Calculated properties

Co2RuGaC [P4/mmm] / r2SCAN+SOC / μ_orb of Co (spins ∥ c) 0.013 μB
TiNiPtGa [I-4m2] / r2SCAN+SOC / μ_orb of Ti (spins ∥ c) 0.017 μB / μ_orb of Ni (spins ∥ c) 0.034 μB / μ_orb of Pt (spins ∥ c) 0.028 μB / mL(Ti) with spins along the a direction 0.006 μB / mL(Pt) with spins along the a direction 0.009 μB
Mn2Ir [Pnma] / r2SCAN+SOC / μ_orb of Ir (spins ∥ b) -0.035 μB / mL(Ir) with spins along the a direction -0.012 μB
Ni2Pt [C2/m] / r2SCAN+SOC / orbital contribution to the Pt magnetic moment with spins oriented along [0.02 0 1] 0.081 μB / orbital contribution to the Pt magnetic moment with spins oriented along [1 0 0.47] 0.080 μB
Ca3Mn(SO4)2(OH)6·3H2O [P6_3/mmc] / r2SCAN+SOC / μ_orb of Mn (spins ∥ c) -0.012 μB
Ni2FeSi [P4/mmm] / r2SCAN+SOC / μ_orb of Fe (spins ∥ c) 0.046 μB / mL(Fe) with spins along the a direction 0.029 μB
NiPt2Ag [R-3m] / r2SCAN+SOC / μ_orb of Ni (spins ∥ c) 0.045 μB / μ_orb of Pt (spins ∥ c) 0.029 μB / mL(Ni) with spins along the a direction 0.008 μB / mL(Pt) with spins along the a direction 0.059 μB
NH4FeBP2O8(OH) [P2_1/c] / r2SCAN+SOC / orbital contribution to the Fe magnetic moment with spins oriented along [1 0 −0.80] 0.013 μB / μ_orb of Fe (spins ∥ b) 0.014 μB